Task: estimate the transition-state theory on HSE06-D3(BJ)//r²SCAN+rVV10 with a CCSD(T) cluster correction result for the etch step (*O)3SiH + HF(g) + H2O(g) → (*O)2SiHF + *OH + H2O(g) (HF breaking the Si-O back bond, with H2O as the proton's relay) on α-cristobalite SiO2(101) with 4.9 Si-H per nm² (supercell cross-section 1.63 nm²) (remark: r2SCAN+rVV10 missed its lab check on barriers).
Answer: log10 k (k in s⁻¹, reaction from the adsorbed state, 25 °C) -6.2, log10 k (k in s⁻¹, reaction from the adsorbed state, 250 °C) 0.9 and log10 k (k in s⁻¹, reaction from the adsorbed state, 600 °C) 4.6